Computed values

## CrFeBr₆, ultrathin sheet, +0.8% biaxial strain in its plane
PET-OMat-S (machine-learned potential) results
remark: not the ground state
energy relative to the unstrained cell: 9.107 meV/atom
mean in-plane stress, positive in tension: -0.412 N/m